tetragonal C1 O1 Ti4 (I4_1md) by HISS → near-Fermi-level density of states (DOS, window half-width ≈ 0.4 eV) 0.329 states/eV per atom
rhombohedral Au1 Cu1 Mg4 Rh2 (R-3m), cadmium dopant on a magnesium site (14-fold site), 1 in 16 by r²SCAN+SOC → near-Fermi-level density of states (DOS, window half-width ≈ 0.4 eV) 0.365 states/eV per atom
tetragonal Al1 Sc2 Si2 (P4/mbm) by AM05 → near-Fermi-level density of states (DOS, window half-width ≈ 0.4 eV) 0.384 states/eV per atom
Ti2ZnN MAX phase, chromium dopant on a zinc site, 1 in 8 by HSE06 → near-Fermi-level density of states (DOS, window half-width ≈ 0.4 eV) 0.355 states/eV per atom, spin polarisation near the Fermi level 3.12 %, net μ_spin per cell 3.699 Bohr magnetons, maximum local spin moment 3.873 Bohr magnetons